First-principles data

r2SCAN+rVV10 run on hydroxylated monoclinic HfO2(001) (bridging OH density 7.6 nm⁻²), loss peak (mostly the O-H stretch of hydrogen-bonded OH bonded to two Hf; the highest in wavenumber of 3 such) in the infrared difference spectrum (after less before, reacting groups only, field normal to the surface, 20 cm-1 line width) of the step O-H* + (O)2HfCl2* → (O)3HfCl* + HCl (earlier: HfCl4 binds at O-H and loses Cl as HCl, then the grafted group loses Cl as HCl to another O-H; one surface proton had also moved), 1.1 nm² supercell (remark: such values missed their lab check in r2SCAN+rVV10; the product may have lower forms) finished: harmonic normal-mode frequency = 3356 1/cm